Computed values

AgPbZn₂(AsO₄)₃ (space group C2/c), neutral zinc-site vacancy (VZn), Zn-rich by r2SCAN meta-GGA => formation energy 5.70 eV
Ba₄Sm₂Cu₅SbO₁₄ (space group P4/mbm) by r2SCAN meta-GGA => volume 14.0 Å³ per atom
HfZrO₄ (HZO) (space group P-4m2) by HSE06 hybrid DFT => formation energy -3.58 eV per atom
Ba₂SrMgSi₂O₈ (space group P-3m1) by r2SCAN meta-GGA => formation energy -3.19 eV per atom
HfRe2N6 (space group C2/c) by HSE06 hybrid DFT => calculated band gap 1.86 eV
CaTiO₃ (calcium titanate) (space group R3c) by the study of doping limits (r2SCAN, against HSE06's band edges) => n-type doping limit below the conduction-band bottom -0.56 eV
hexagonal diiron phosphide(11-21) slab by RPBE (remark: on the first side of (11−21), next to Fe) => barrier to splitting adsorbed N2 in RPBE 2.25 eV, barrier to splitting gaseous N2 in RPBE 1.74 eV, energy of N2's fragments side by side in RPBE -0.16 eV, transition-state energy for splitting N2 in RPBE 1.74 eV
Al₂CS (space group Pna2₁) by HSE06 hybrid DFT => calculated band gap 3.65 eV